Formula  Symmetry  Method  Shear modulus [GPa]  Elastic modulus [GPa]
SrMg6Zn2  P4/mmm  r2SCAN+rVV10  17  44
Ti2Ta2Ni2C (titanium tantalum nickel carbide)  No. 119  r2SCAN  97  253
Tl3Mo15Se19 (thallium molybdenum selenide)  No. 11  r2SCAN  18  47
MnSnSb2O8  No. 65  r2SCAN  87  226